DFT results

We ran r2SCAN molecular dynamics on one impact of a neutral 25 eV Ar atom on (2×1)-reconstructed germanium (100) surface with one chlorine atom bonded to each dimer atom (incident along the normal, on a line that passes 0.71 Å from Ge 2.6 Å below the top and 1.29 Å from Ge 4.0 Å below the top, slab at 0 K, at the moment of the greatest force on the projectile) (remark: one trajectory, not a mean) and found that its F_net on the projectile is 39.8 eV/Å, its separation between the projectile and its nearest Ge neighbour is 1.58 angstrom, its depth of the projectile relative to the highest host atom (positive below, negative above) is 1.13 angstrom and its kinetic energy of the projectile is 2.28 eV.
When one impact of a neutral 50 eV Ar atom on β-Si3N4(0001) with a density of 6.0 nm⁻² F and 6.0 nm⁻² NH (incident along the normal, on a line that passes 0.15 Å from H 0.7 Å above the top and 0.52 Å from N 0.2 Å below the top, slab at 0 K, at the moment of the greatest force on the projectile) is calculated with r2SCAN molecular dynamics (remark: one trajectory, not a mean), the F_net on the projectile is 26.3 eV/Å, the separation between the projectile and its nearest H neighbour is 1.45 angstrom, the depth of the projectile relative to the highest host atom (positive below, negative above) is -1.27 angstrom and the kinetic energy of the projectile is 32.12 eV.
We ran r2SCAN molecular dynamics on one impact of a neutral 25 eV Ar atom on clean (100) surface of silicon with buckled dimers in a p(2×2) arrangement (incident at 30° from the normal, on a line that passes 0.69 Å from Si at the top and 1.27 Å from Si 1.4 Å below the top, slab at 0 K, at the moment of the greatest force on the projectile) (remark: one trajectory, not a mean) and found that its F_net on the projectile is 28.2 eV/Å, its separation between the projectile and its nearest Si neighbour is 1.59 angstrom, its depth of the projectile relative to the highest host atom (positive below, negative above) is -0.70 angstrom and its kinetic energy of the projectile is 11.09 eV.
When one impact of a neutral 25 eV Ar atom on monoclinic HfO2(-111) hydroxylated with 2.3 nm⁻² terminal OH and 2.3 nm⁻² bridging OH (incident along the normal, aimed at a point 0.1 Å from the highest Hf atom, on a line that passes 1.78 Å from O 0.7 Å below the top and 0.10 Å from Hf 1.7 Å below the top, slab at 0 K, at the moment of the greatest force on the projectile) is calculated with r2SCAN molecular dynamics (remark: one trajectory, not a mean), the F_net on the projectile is 73.5 eV/Å, the separation between the projectile and its nearest Hf neighbour is 1.57 angstrom and the depth of the projectile relative to the highest host atom (positive below, negative above) is 0.20 angstrom.